DFT results

When the MgPtNiAl(1 1 0) surface (F-43m) (17.0 Å film) is calculated with r2SCAN-L, the workfunction is 4.33 eV.
We ran LDA on the (010) surface of Ge3SiC4 (Cm) (6.5 Å film) and found that its workfunction is 4.90 eV.
We ran GGA-PBEsol on the V2Mo13(0 1 0) surface (P-1) (12.7 Å film) and found that its workfunction is 4.16 eV.
We ran r²SCAN on the (010) surface of Ca2AuGe2 (C2/m) (6.6 Å film) and found that its workfunction is 3.64 eV.
When the Y5PtZn4(1 1 0) surface (P4/mmm) (10.0 Å film) is calculated with HSE06, the workfunction is 3.44 eV.
When the Ba2TaAs3(1 0 0) surface (Cmcm) (19.2 Å film) is calculated with GGA-PBEsol, the workfunction is 2.30 eV.
When the RuPdGeSi(1 0 0) surface (Pmn21) (9.4 Å film) is calculated with HSE06, the workfunction is 4.70 eV.
When the Pd5Al2(0 0 1) surface (C2/c) (3.6 Å film) is calculated with AM05, the workfunction is 4.28 eV.